Calculated properties

According to PBE, LuNiP in F4̄3m has a heat of formation of -0.95 eV per atom.